| compound | theory | remark | γ$_{GB}$ [J m-2] |
|---|---|---|---|
| Σ13 [001] STGB with a (320) boundary plane in FCC Al | RPBE | the same calculation in r2SCAN missed its lab check | 0.437 |